DFT results

CH4LiO3P (space group #14), electron transport by HSE06 with spin–orbit coupling -> absolute Seebeck coefficient S(T = 900 K) at doping level N = 1e+18 cm⁻³ -576 μV K⁻¹, absolute Seebeck coefficient S(T = 900 K) at doping level N = 1e+19 cm⁻³ -378 μV K⁻¹, absolute Seebeck coefficient S(T = 900 K) at doping level N = 1e+20 cm⁻³ -190 μV K⁻¹, absolute Seebeck coefficient S(T = 900 K) at doping level N = 1e+21 cm⁻³ -42 μV K⁻¹
AgBaCa2F8 (space group #2) by r²SCAN -> 1D u_rms(Ag) at 298 K 0.105 angstrom, 1D u_rms(Ba) at 298 K 0.095 angstrom, 1D u_rms(Ca) at 298 K 0.099 angstrom, 1D u_rms(F) at 298 K 0.124 angstrom